[r2SCAN with spin–orbit coupling + Boltzmann transport with a constant mean free path] Mo3Pt2N in P4132, r2SCAN structure (remark: the same calculation in r2SCAN missed its lab check): normal Hall coefficient at 295 K (low field, negative for n-type conduction) = -4.78 ×10⁻¹⁰ m³/C
[LAK + Boltzmann transport with a constant mean free path] LaPdGa6 in P4/mmm, crystal structure from r2SCAN (remark: the same calculation in r2SCAN missed its lab check; so anisotropic that a polycrystal's value can lie far from the mean): low-field Hall coefficient R_0 for H ∥ a at T = 295 K = 9.06 ×10⁻¹⁰ m³/C, low-field ordinary Hall coefficient R_H at 295 K for B ∥ c = 4.44 ×10⁻¹⁰ m³/C, orientation-averaged normal Hall coefficient at 295 K (low field, negative for n-type conduction) = 7.52 ×10⁻¹⁰ m³/C
[LAK + Boltzmann transport with a constant relaxation time] Li2BaMg2Ge2 in R-3m, crystal structure from r2SCAN (remark: the same calculation in r2SCAN missed its lab check on Hall coefficients for a constant mean free path; its Fermi surface is small, so slight doping could change this greatly): low-field Hall coefficient R_0 for H ∥ a at T = 295 K = -259 ×10⁻¹⁰ m³/C, low-field ordinary Hall coefficient R_H at 295 K for B ∥ c = 398 ×10⁻¹⁰ m³/C, orientation-averaged normal Hall coefficient at 295 K (low field, negative for n-type conduction) = -40.0 ×10⁻¹⁰ m³/C
[r2SCAN + Boltzmann transport with a constant mean free path] Pt3Al in I4/mcm, r2SCAN structure (remark: this method missed its lab check; the lattice has imaginary phonons at 295 K in one or more functionals; the mean Hall coefficient's sign depends on the scattering that is assumed; the bands' parts of the mean Hall coefficient nearly cancel, so unequal scattering could change even its sign): low-field Hall coefficient R_0 for H ∥ a at T = 295 K = -0.429 ×10⁻¹⁰ m³/C, low-field ordinary Hall coefficient R_H at 295 K for B ∥ c = 0.830 ×10⁻¹⁰ m³/C, orientation-averaged normal Hall coefficient at 295 K (low field, negative for n-type conduction) = -0.009 ×10⁻¹⁰ m³/C
[PBEsol + Boltzmann transport with a constant relaxation time] YCuAs2 in P4/nmm, crystal structure from r2SCAN (remark: the same calculation in r2SCAN missed its lab check on Hall coefficients for a constant mean free path; the mean Hall coefficient's sign depends on the scattering that is assumed; so anisotropic that a polycrystal's value can lie far from the mean): low-field Hall coefficient R_0 for H ∥ a at T = 295 K = -8.83 ×10⁻¹⁰ m³/C, low-field ordinary Hall coefficient R_H at 295 K for B ∥ c = 0.357 ×10⁻¹⁰ m³/C, orientation-averaged normal Hall coefficient at 295 K (low field, negative for n-type conduction) = -5.77 ×10⁻¹⁰ m³/C
[r2SCAN with spin–orbit coupling + Boltzmann transport with a constant mean free path] L12 LaPb3, crystal structure from r2SCAN (remark: the same calculation in r2SCAN missed its lab check; the mean Hall coefficient's sign depends on the scattering that is assumed): normal Hall coefficient at 295 K (low field, negative for n-type conduction) = 6.51 ×10⁻¹⁰ m³/C
[HSE06 + Boltzmann transport with a constant relaxation time] SrPd2Si2 in I4/mmm, crystal structure from r2SCAN (remark: the same calculation in r2SCAN missed its lab check on Hall coefficients for a constant mean free path; a component's sign depends on the scattering that is assumed): low-field Hall coefficient R_0 for H ∥ a at T = 295 K = 0.979 ×10⁻¹⁰ m³/C, low-field ordinary Hall coefficient R_H at 295 K for B ∥ c = -0.339 ×10⁻¹⁰ m³/C, orientation-averaged normal Hall coefficient at 295 K (low field, negative for n-type conduction) = 0.540 ×10⁻¹⁰ m³/C
[r2SCAN with spin–orbit coupling + Boltzmann transport with a constant relaxation time] LaPd2Ge2 in I4/mmm, r2SCAN structure (remark: the same calculation in r2SCAN missed its lab check on Hall coefficients for a constant mean free path): low-field Hall coefficient R_0 for H ∥ a at T = 295 K = 2.16 ×10⁻¹⁰ m³/C, low-field ordinary Hall coefficient R_H at 295 K for B ∥ c = -2.14 ×10⁻¹⁰ m³/C, orientation-averaged normal Hall coefficient at 295 K (low field, negative for n-type conduction) = 0.725 ×10⁻¹⁰ m³/C
[LAK + Boltzmann transport with a constant relaxation time] LuOsB2 in Pnma, geometry optimized at the r²SCAN level, axis convention b < a < c (remark: the same calculation in r2SCAN missed its lab check on Hall coefficients for a constant mean free path; a component's sign depends on the scattering that is assumed): low-field Hall coefficient R_0 for H ∥ a at T = 295 K = -23.0 ×10⁻¹⁰ m³/C, ordinary low-field Hall coefficient R_H for B ∥ b at 295 K (negative for electrons) = 1.70 ×10⁻¹⁰ m³/C, low-field ordinary Hall coefficient R_H at 295 K for B ∥ c = -0.972 ×10⁻¹⁰ m³/C, orientation-averaged normal Hall coefficient at 295 K (low field, negative for n-type conduction) = -7.44 ×10⁻¹⁰ m³/C
[PBEsol + Boltzmann transport with a constant mean free path] Au2InGa2 in P63/mmc, crystal structure from r2SCAN (remark: the same calculation in r2SCAN missed its lab check): low-field Hall coefficient R_0 for H ∥ a at T = 295 K = 0.295 ×10⁻¹⁰ m³/C, low-field ordinary Hall coefficient R_H at 295 K for B ∥ c = 0.508 ×10⁻¹⁰ m³/C, orientation-averaged normal Hall coefficient at 295 K (low field, negative for n-type conduction) = 0.366 ×10⁻¹⁰ m³/C
[r2SCAN + Boltzmann transport with a constant relaxation time] CaPtSi in P21/c, geometry optimized at the r²SCAN level, axis convention b < a < c (remark: this method missed its lab check on Hall coefficients for a constant mean free path; a component's sign depends on the scattering that is assumed): orientation-averaged normal Hall coefficient at 295 K (low field, negative for n-type conduction) = 7.27 ×10⁻¹⁰ m³/C
[HSE06 + Boltzmann transport with a constant relaxation time] Sr2Pd3P3 in Immm, r2SCAN structure, axes a < b < c (remark: the same calculation in r2SCAN missed its lab check on Hall coefficients for a constant mean free path; a component's sign depends on the scattering that is assumed; so anisotropic that a polycrystal's value can lie far from the mean): low-field Hall coefficient R_0 for H ∥ a at T = 295 K = -5.49 ×10⁻¹⁰ m³/C, ordinary low-field Hall coefficient R_H for B ∥ b at 295 K (negative for electrons) = 5.58 ×10⁻¹⁰ m³/C, low-field ordinary Hall coefficient R_H at 295 K for B ∥ c = 0.709 ×10⁻¹⁰ m³/C, orientation-averaged normal Hall coefficient at 295 K (low field, negative for n-type conduction) = 0.269 ×10⁻¹⁰ m³/C
[PBEsol + Boltzmann transport with a constant mean free path] TiIrGe in Pnma, r2SCAN structure, axes b < a < c (remark: the same calculation in r2SCAN missed its lab check): low-field Hall coefficient R_0 for H ∥ a at T = 295 K = -1.39 ×10⁻¹⁰ m³/C, ordinary low-field Hall coefficient R_H for B ∥ b at 295 K (negative for electrons) = 0.310 ×10⁻¹⁰ m³/C, low-field ordinary Hall coefficient R_H at 295 K for B ∥ c = -0.731 ×10⁻¹⁰ m³/C, orientation-averaged normal Hall coefficient at 295 K (low field, negative for n-type conduction) = -0.604 ×10⁻¹⁰ m³/C
[PBEsol + Boltzmann transport with a constant relaxation time] Sc3NiC4 in Immm, r²SCAN geometry, a < b < c setting (remark: the same calculation in r2SCAN missed its lab check on Hall coefficients for a constant mean free path; the mean Hall coefficient's sign depends on the scattering that is assumed; so anisotropic that a polycrystal's value can lie far from the mean): low-field Hall coefficient R_0 for H ∥ a at T = 295 K = 0.957 ×10⁻¹⁰ m³/C, ordinary low-field Hall coefficient R_H for B ∥ b at 295 K (negative for electrons) = 1.07 ×10⁻¹⁰ m³/C, low-field ordinary Hall coefficient R_H at 295 K for B ∥ c = 5.08 ×10⁻¹⁰ m³/C, orientation-averaged normal Hall coefficient at 295 K (low field, negative for n-type conduction) = 2.37 ×10⁻¹⁰ m³/C
[PBEsol + Boltzmann transport with a constant mean free path] SnTa3S6 in P63/mcm, crystal structure from r2SCAN (remark: the same calculation in r2SCAN missed its lab check; so anisotropic that a polycrystal's value can lie far from the mean): low-field Hall coefficient R_0 for H ∥ a at T = 295 K = 10.0 ×10⁻¹⁰ m³/C, low-field ordinary Hall coefficient R_H at 295 K for B ∥ c = 15.3 ×10⁻¹⁰ m³/C, orientation-averaged normal Hall coefficient at 295 K (low field, negative for n-type conduction) = 11.8 ×10⁻¹⁰ m³/C
[LAK + Boltzmann transport with a constant relaxation time] YPd3S4 in Pm-3n, crystal structure from r2SCAN (remark: the same calculation in r2SCAN missed its lab check on Hall coefficients for a constant mean free path; the mean Hall coefficient's sign depends on the scattering that is assumed): normal Hall coefficient at 295 K (low field, negative for n-type conduction) = -6.81 ×10⁻¹⁰ m³/C
[r2SCAN + Boltzmann transport with a constant mean free path] ScOsGe in P-62m, crystal structure from r2SCAN (remark: this method missed its lab check; a component's sign depends on the scattering that is assumed; may not be converged; the bands' parts of the mean Hall coefficient nearly cancel, so unequal scattering could change even its sign; so anisotropic that a polycrystal's value can lie far from the mean; numerically unsure, as it hardly conducts in one direction): low-field Hall coefficient R_0 for H ∥ a at T = 295 K = -10.5 ×10⁻¹⁰ m³/C, low-field ordinary Hall coefficient R_H at 295 K for B ∥ c = 36.6 ×10⁻¹⁰ m³/C, orientation-averaged normal Hall coefficient at 295 K (low field, negative for n-type conduction) = 5.22 ×10⁻¹⁰ m³/C
[r2SCAN with spin–orbit coupling + Boltzmann transport with a constant mean free path] SrSn4 in Cmcm, r2SCAN structure, axes a < c < b (remark: the same calculation in r2SCAN missed its lab check): low-field Hall coefficient R_0 for H ∥ a at T = 295 K = 0.924 ×10⁻¹⁰ m³/C, ordinary low-field Hall coefficient R_H for B ∥ b at 295 K (negative for electrons) = 1.89 ×10⁻¹⁰ m³/C, low-field ordinary Hall coefficient R_H at 295 K for B ∥ c = -0.807 ×10⁻¹⁰ m³/C, orientation-averaged normal Hall coefficient at 295 K (low field, negative for n-type conduction) = 0.667 ×10⁻¹⁰ m³/C
[PBEsol + Boltzmann transport with a constant relaxation time] L21 ScCu2In, crystal structure from r2SCAN (remark: the same calculation in r2SCAN missed its lab check on Hall coefficients for a constant mean free path; the mean Hall coefficient's sign depends on the scattering that is assumed): normal Hall coefficient at 295 K (low field, negative for n-type conduction) = -0.188 ×10⁻¹⁰ m³/C
[HSE06 + Boltzmann transport with a constant relaxation time] V3B2 in P4/mbm, crystal structure from r2SCAN (remark: the same calculation in r2SCAN missed its lab check on Hall coefficients for a constant mean free path): low-field Hall coefficient R_0 for H ∥ a at T = 295 K = 1.87 ×10⁻¹⁰ m³/C, low-field ordinary Hall coefficient R_H at 295 K for B ∥ c = 4.58 ×10⁻¹⁰ m³/C, orientation-averaged normal Hall coefficient at 295 K (low field, negative for n-type conduction) = 2.77 ×10⁻¹⁰ m³/C
[HSE06 + Boltzmann transport with a constant relaxation time] SrPtSb in P-6m2, crystal structure from r2SCAN (remark: the same calculation in r2SCAN missed its lab check on Hall coefficients for a constant mean free path; without dispersion, so weakly bound layers or chains may lie too far apart; so anisotropic that a polycrystal's value can lie far from the mean): low-field Hall coefficient R_0 for H ∥ a at T = 295 K = 2.04 ×10⁻¹⁰ m³/C, low-field ordinary Hall coefficient R_H at 295 K for B ∥ c = 6.25 ×10⁻¹⁰ m³/C, orientation-averaged normal Hall coefficient at 295 K (low field, negative for n-type conduction) = 3.44 ×10⁻¹⁰ m³/C
[PBEsol + Boltzmann transport with a constant mean free path] VRh in P4/mmm, r2SCAN structure (remark: the same calculation in r2SCAN missed its lab check; the lattice has imaginary phonons at 295 K in one or more functionals): low-field Hall coefficient R_0 for H ∥ a at T = 295 K = 0.889 ×10⁻¹⁰ m³/C, low-field ordinary Hall coefficient R_H at 295 K for B ∥ c = 0.400 ×10⁻¹⁰ m³/C, orientation-averaged normal Hall coefficient at 295 K (low field, negative for n-type conduction) = 0.726 ×10⁻¹⁰ m³/C
[LAK + Boltzmann transport with a constant mean free path] Pt3Bi2Se2 in I213, crystal structure from r2SCAN (remark: the same calculation in r2SCAN missed its lab check): normal Hall coefficient at 295 K (low field, negative for n-type conduction) = 1.85 ×10⁻¹⁰ m³/C
[LAK + Boltzmann transport with a constant relaxation time] MgCd in Pmma, r2SCAN structure, axes b < a < c (remark: the same calculation in r2SCAN missed its lab check on Hall coefficients for a constant mean free path): low-field Hall coefficient R_0 for H ∥ a at T = 295 K = 0.130 ×10⁻¹⁰ m³/C, ordinary low-field Hall coefficient R_H for B ∥ b at 295 K (negative for electrons) = 1.26 ×10⁻¹⁰ m³/C, low-field ordinary Hall coefficient R_H at 295 K for B ∥ c = 2.28 ×10⁻¹⁰ m³/C, orientation-averaged normal Hall coefficient at 295 K (low field, negative for n-type conduction) = 1.22 ×10⁻¹⁰ m³/C
[LAK + Boltzmann transport with a constant relaxation time] YCuSb2 in P4/nmm, crystal structure from r2SCAN (remark: the same calculation in r2SCAN missed its lab check on Hall coefficients for a constant mean free path; the mean Hall coefficient's sign depends on the scattering that is assumed; so anisotropic that a polycrystal's value can lie far from the mean): low-field Hall coefficient R_0 for H ∥ a at T = 295 K = -4.69 ×10⁻¹⁰ m³/C, low-field ordinary Hall coefficient R_H at 295 K for B ∥ c = 1.10 ×10⁻¹⁰ m³/C, orientation-averaged normal Hall coefficient at 295 K (low field, negative for n-type conduction) = -2.76 ×10⁻¹⁰ m³/C
[r2SCAN with spin–orbit coupling + Boltzmann transport with a constant relaxation time] CaCuIn2 in Cmcm, r2SCAN-relaxed structure, a < c < b (remark: the same calculation in r2SCAN missed its lab check on Hall coefficients for a constant mean free path): low-field Hall coefficient R_0 for H ∥ a at T = 295 K = -2.35 ×10⁻¹⁰ m³/C, ordinary low-field Hall coefficient R_H for B ∥ b at 295 K (negative for electrons) = 5.31 ×10⁻¹⁰ m³/C, low-field ordinary Hall coefficient R_H at 295 K for B ∥ c = 4.36 ×10⁻¹⁰ m³/C, orientation-averaged normal Hall coefficient at 295 K (low field, negative for n-type conduction) = 2.44 ×10⁻¹⁰ m³/C
[r2SCAN + Boltzmann transport with a constant relaxation time] ScFeB4 in Pbam, structure optimized with r2SCAN, axes chosen so that b > a > c (remark: this method missed its lab check on Hall coefficients for a constant mean free path; a component's sign depends on the scattering that is assumed): low-field Hall coefficient R_0 for H ∥ a at T = 295 K = -2.30 ×10⁻¹⁰ m³/C, ordinary low-field Hall coefficient R_H for B ∥ b at 295 K (negative for electrons) = 0.474 ×10⁻¹⁰ m³/C, low-field ordinary Hall coefficient R_H at 295 K for B ∥ c = -11.0 ×10⁻¹⁰ m³/C, orientation-averaged normal Hall coefficient at 295 K (low field, negative for n-type conduction) = -4.26 ×10⁻¹⁰ m³/C
[LAK + Boltzmann transport with a constant mean free path] BaZn5 in Cmcm, r²SCAN geometry, cell setting with c < b < a (remark: the same calculation in r2SCAN missed its lab check): low-field Hall coefficient R_0 for H ∥ a at T = 295 K = 6.29 ×10⁻¹⁰ m³/C, ordinary low-field Hall coefficient R_H for B ∥ b at 295 K (negative for electrons) = 5.42 ×10⁻¹⁰ m³/C, low-field ordinary Hall coefficient R_H at 295 K for B ∥ c = -0.959 ×10⁻¹⁰ m³/C, orientation-averaged normal Hall coefficient at 295 K (low field, negative for n-type conduction) = 3.58 ×10⁻¹⁰ m³/C
[r2SCAN with spin–orbit coupling + Boltzmann transport with a constant mean free path] B19 WIr in Pmma, r2SCAN structure, axes b < a < c (remark: the same calculation in r2SCAN missed its lab check): low-field Hall coefficient R_0 for H ∥ a at T = 295 K = 1.69 ×10⁻¹⁰ m³/C, ordinary low-field Hall coefficient R_H for B ∥ b at 295 K (negative for electrons) = 1.85 ×10⁻¹⁰ m³/C, low-field ordinary Hall coefficient R_H at 295 K for B ∥ c = 0.572 ×10⁻¹⁰ m³/C, orientation-averaged normal Hall coefficient at 295 K (low field, negative for n-type conduction) = 1.37 ×10⁻¹⁰ m³/C
[r2SCAN with spin–orbit coupling + Boltzmann transport with a constant relaxation time] KRh2As2 in I4/mmm, crystal structure from r2SCAN (remark: the same calculation in r2SCAN missed its lab check on Hall coefficients for a constant mean free path; so anisotropic that a polycrystal's value can lie far from the mean): low-field Hall coefficient R_0 for H ∥ a at T = 295 K = -0.416 ×10⁻¹⁰ m³/C, low-field ordinary Hall coefficient R_H at 295 K for B ∥ c = -5.71 ×10⁻¹⁰ m³/C, orientation-averaged normal Hall coefficient at 295 K (low field, negative for n-type conduction) = -2.18 ×10⁻¹⁰ m³/C
[r2SCAN + Boltzmann transport with a constant relaxation time] SrTl in Pm-3m, crystal structure from r2SCAN (remark: this method missed its lab check on Hall coefficients for a constant mean free path): normal Hall coefficient at 295 K (low field, negative for n-type conduction) = 1.08 ×10⁻¹⁰ m³/C
[HSE06 + Boltzmann transport with a constant mean free path] shandite-type Rh3Tl2S2, crystal structure from r2SCAN (remark: the same calculation in r2SCAN missed its lab check): low-field Hall coefficient R_0 for H ∥ a at T = 295 K = 3.82 ×10⁻¹⁰ m³/C, low-field ordinary Hall coefficient R_H at 295 K for B ∥ c = 7.32 ×10⁻¹⁰ m³/C, orientation-averaged normal Hall coefficient at 295 K (low field, negative for n-type conduction) = 4.99 ×10⁻¹⁰ m³/C